We ran a calculation of effective masses (r²SCAN on HSE06's structure, without spin-orbit coupling) on Ge3SiO8 (space group Cmmm) and found that its avg. mh* is 1.39 m_0, its electron effective mass for density of states calculations is 0.32 m_0, its m*e along the lightest axis is 0.28 m_0, its maximum directional electron effective mass is 0.36 m_0, its energy separation to the next conduction band at the CBM is 3.02 eV and its DOS effective mass md* for holes is 1.37 m_0.

We ran r²SCAN+U+rVV10, averaged at 300 K on delafossite AgCrO2 (space group R-3m) and found that its avg. mh* is 2.35 m_0.

We ran r²SCAN+rVV10, averaged at 300 K on Zr2I3Cl (space group Pmn2_1) and found that its avg. mh* is 1.02 m_0.

When TiCaN2 (space group Pmmn) is calculated with r²SCAN, averaged at 300 K, the avg. mh* is 0.65 m_0.

When PtGeTe (space group Pca21) is calculated with r²SCAN+rVV10, averaged at 300 K, the avg. mh* is 0.23 m_0.

We ran r²SCAN, averaged at 300 K on Li6HfTi2N6 (space group P-3) and found that its avg. mh* is 0.72 m_0.

We ran a calculation of effective masses (r²SCAN on HSE06's structure, without spin-orbit coupling) on α-NaFeO2-type HfSrN2 and found that its avg. mh* is 0.53 m_0, its electron effective mass for density of states calculations is 0.77 m_0, its m*e along the lightest axis is 0.28 m_0, its maximum directional electron effective mass is 0.30 m_0, its energy separation to the next conduction band at the CBM is 4.82 eV and its r²SCAN hole DOS mass mdh is 0.93 m_0.

We ran r²SCAN+rVV10, averaged at 300 K on RbI2Cl (space group R3m) and found that its avg. mh* is 1.41 m_0.

We ran PBE, averaged at 300 K on TaCuTl2Se4 (space group Fddd) and found that its avg. mh* is 1.18 m_0.

When silver diphosphide (AgP2) (space group P2_1/c) is calculated with r²SCAN, averaged at 300 K, the avg. mh* is 0.36 m_0.

We ran r²SCAN, averaged at 300 K on In3TlBr4 (space group Pmmn) and found that its avg. mh* is 0.36 m_0.

We ran r²SCAN+rVV10, averaged at 300 K on Bi2O5Te (space group Aem2) and found that its avg. mh* is 1.85 m_0.

When LiHf2N3 (space group Cmcm) is calculated with r²SCAN, averaged at 300 K, the avg. mh* is 0.383 m_0.

When ZnGaSnP3 (space group Cm) is calculated with a calculation of effective masses (r²SCAN on HSE06's structure, without spin-orbit coupling), the avg. mh* is 0.36 m_0, the electron effective mass for density of states calculations is 0.45 m_0, the m*e along the lightest axis is 0.15 m_0, the maximum directional electron effective mass is 0.50 m_0, the energy separation to the next conduction band at the CBM is 0.37 eV and the DOS effective mass md* for holes is 0.68 m_0.

We ran a calculation of effective masses (r²SCAN on HSE06's structure, without spin-orbit coupling) on Cd2SrO3 (space group P-3m1) and found that its avg. mh* is 1.22 m_0, its electron effective mass for density of states calculations is 0.25 m_0, its m*e along the lightest axis is 0.25 m_0, its maximum directional electron effective mass is 0.28 m_0, its energy separation to the next conduction band at the CBM is 3.71 eV and its DOS effective mass md* for holes is 5.89 m_0.

We ran a calculation of effective masses (r²SCAN on HSE06's structure, without spin-orbit coupling) on AgBa2LiH6 (space group P4/mmm) and found that its avg. mh* is 0.23 m_0, its electron effective mass for density of states calculations is 0.62 m_0, its m*e along the lightest axis is 0.47 m_0, its maximum directional electron effective mass is 0.75 m_0, its energy separation to the next conduction band at the CBM is 0.16 eV and its DOS effective mass md* for holes is 0.23 m_0.

We ran r²SCAN+D4, averaged at 300 K on MoSeS (space group P-6m2) and found that its avg. mh* is 0.85 m_0.

We ran r²SCAN, averaged at 300 K on B1 yttrium mononitride and found that its avg. mh* is 0.50 m_0.

We ran a calculation of effective masses (r²SCAN on HSE06's structure, without spin-orbit coupling) on TaCdSbO6 (space group P312) and found that its avg. mh* is 2.54 m_0, its electron effective mass for density of states calculations is 0.43 m_0, its m*e along the lightest axis is 0.35 m_0, its maximum directional electron effective mass is 0.70 m_0, its energy separation to the next conduction band at the CBM is 1.68 eV and its DOS effective mass md* for holes is 5.16 m_0.

When Zn2P2Se6 (space group C2/m) is calculated with a calculation of effective masses (r²SCAN on HSE06+D3's structure, without spin-orbit coupling), the avg. mh* is 0.58 m_0, the electron effective mass for density of states calculations is 0.35 m_0, the m*e along the lightest axis is 0.21 m_0, the maximum directional electron effective mass is 0.68 m_0, the energy separation to the next conduction band at the CBM is 0.96 eV and the DOS effective mass md* for holes is 1.18 m_0.

When AgBaSb (space group P6_3/mmc) is calculated with r²SCAN+rVV10, averaged at 300 K, the avg. mh* is 0.162 m_0.

When CdLuCsTe3 (space group Cmcm) is calculated with r²SCAN+rVV10, averaged at 300 K, the avg. mh* is 0.48 m_0.

When LaZn3N3 (space group P63/m) is calculated with a calculation of effective masses (r²SCAN on HSE06's structure, without spin-orbit coupling), the avg. mh* is 0.47 m_0, the electron effective mass for density of states calculations is 0.33 m_0, the m*e along the lightest axis is 0.29 m_0, the maximum directional electron effective mass is 0.39 m_0, the energy separation to the next conduction band at the CBM is 0.63 eV and the DOS effective mass md* for holes is 0.64 m_0.

We ran r²SCAN+rVV10, averaged at 300 K on Ag3SI (space group R3) and found that its avg. mh* is 1.27 m_0.

When cubic MgPb2TeO6 is calculated with r²SCAN, averaged at 300 K, the avg. mh* is 1.09 m_0.

When strontium indate (SrIn2O4) (space group Fd-3m) is calculated with a calculation of effective masses (r²SCAN on HSE06's structure, without spin-orbit coupling), the avg. mh* is 4.44 m_0, the electron effective mass for density of states calculations is 0.31 m_0, the m*e along the lightest axis is 0.31 m_0, the maximum directional electron effective mass is 0.31 m_0, the energy separation to the next conduction band at the CBM is 3.87 eV and the DOS effective mass md* for holes is 16.37 m_0.

When V2SrCs2O7 (space group R-3m) is calculated with r²SCAN, averaged at 300 K, the avg. mh* is 8.31 m_0.

Measurements on HgI2 (phase not stated) find a hole mass of 1.03 m_e (single crystal, in the basal plane, 1.2 K, cyclotron resonance). We ran r²SCAN+D4, averaged at 300 K on mercury(II) iodide (HgI2) (space group P-3m1) and found that its avg. mh* is 0.86 m_0.

When KBiS2 (space group C2/c) is calculated with r²SCAN+rVV10, averaged at 300 K, the avg. mh* is 1.25 m_0.

We ran r²SCAN, averaged at 300 K on FeRuP8 (space group C2) and found that its avg. mh* is 0.459 m_0.

When NaSbI4 (space group C2/m) is calculated with r²SCAN, averaged at 300 K, the avg. mh* is 1.68 m_0.

When Ag2PbGeS4 (space group Ama2) is calculated with a calculation of effective masses (r²SCAN on HSE06's structure, without spin-orbit coupling), the avg. mh* is 1.05 m_0, the electron effective mass for density of states calculations is 2.34 m_0, the m*e along the lightest axis is 0.28 m_0, the maximum directional electron effective mass is 1.92 m_0, the energy separation to the next conduction band at the CBM is 0.43 eV and the DOS effective mass md* for holes is 1.71 m_0.